CuAu-ordered InGaP₂ (space group P4̄m2, tetragonal) by GFN1-xTB (tight binding) → energy of mixing from GaP and InP in the F-43m structure -126.9 meV/atom